First-principles data

| Crystal | Symmetry | Case | Theory | Remark | γ_surf [J/m2] | expt. |
|---|---|---|---|---|---|---|
| CaGa₂S₄ (calcium thiogallate) | Fddd | (001)-oriented surface | DFT-r2SCAN | - | 0.48 | - |
| NbLi₇O₆ (100) | P1 | - | DFT-r2SCAN | - | 0.93 | - |
| Mo₃Ti₃B₄ (120) | Amm2 | - | DFT-r2SCAN | - | 3.27 | - |
| Cu₄La₃As₄O₂ (105) | I4/mmm | - | DFT-r2SCAN | - | 0.78 | - |
| Mg₂SeS (112̄0) | R3m | - | r²SCAN+rVV10 | - | 0.67 | - |
| SnMgAg₂S₄ (001) | P4̄2m | - | r²SCAN+rVV10 | may be polar | 1.24 | - |
| Mo₃N₂ (101̄4) | R3̄m | - | DFT-r2SCAN | - | 2.75 | - |
| Ca4SeS3 | Pm-3m | (100) surface | DFT-r2SCAN | - | 0.48 | - |
| Al₂CoFe₄ (112̄0) | R3̄m | - | DFT-r2SCAN | - | 2.22 | - |
| Sc4SbTe4 | C2/m | (31-2) surface | r²SCAN+rVV10 | - | 0.55 | - |
| η-Al₂NiTi₃N (110) | - | spin-unpolarized | DFT-r2SCAN | - | 2.42 | - |
| Ti₄CN₃ (011̄8) | R3̄m | - | DFT-r2SCAN | - | 1.57 | - |
| Ni₃Ca₂Si₅ (101) | Ibam | spin-unpolarized | DFT-r2SCAN | - | 1.26 | - |
| FeBiO (301̄) | P2/c | - | r²SCAN+rVV10 | - | 0.59 | - |
| α-alumina (112̄3) | R3̄c | - | DFT-r2SCAN | - | 2.16 | Al2O3 (R-3c): mean surface energy 1 J/m² (from equilibrium with liquid nickel, sessile drop) |
| wurtz-stannite copper zinc silicon sulfide (120) | - | - | r²SCAN+rVV10 | - | 0.50 | - |
| CaYZn10 | Pmmm | (001) surface | DFT-r2SCAN | - | 1.11 | - |
| Be₂Mo₂Ta (110) | P4/mbm | - | DFT-r2SCAN | - | 3.23 | - |
| half-Heusler RuTaSb (331) | - | - | DFT-r2SCAN | may be polar | 2.21 | - |
| AuCs₃Ge₄ (110) | Pmmn | - | DFT-r2SCAN | - | 0.22 | - |
| AlKSb₄ (001) | Pnma | - | r²SCAN+rVV10 | - | 0.56 | - |
| Nb₂ZrC₂ (011̄5) | R3̄m | - | DFT-r2SCAN | - | 2.13 | - |
| Ni₆FeZr₂ (021) | C2/m | - | DFT-r2SCAN | - | 2.35 | - |
| Al₄InCuS₈ (011̄5) | R3m | - | DFT-r2SCAN | may be polar | 0.58 | - |
| AgCuAl2S4 | I-4 | (132) surface | DFT-r2SCAN | - | 0.68 | - |
| TiCaN₂ (100) | P4/nmm | - | r²SCAN+rVV10 | - | 1.45 | - |
| Al2SbP | I-42d | (211) surface | r²SCAN+rVV10 | - | 1.01 | - |
| Ga₂Cu₅Pd (041) | Pbam | - | DFT-r2SCAN | - | 1.25 | - |
| AlGeP (011̄4) | P3m1 | - | DFT-r2SCAN | may be polar | 1.08 | - |
| Hf₃GeC₂ (101̄0) | P6₃/mmc | - | DFT-r2SCAN | - | 1.99 | - |
| pseudowollastonite-type strontium metasilicate (110) | - | - | DFT-r2SCAN | - | 0.86 | - |
| double perovskite lanthanum zinc titanate (111) | - | - | DFT-PBEsol | - | 1.04 | - |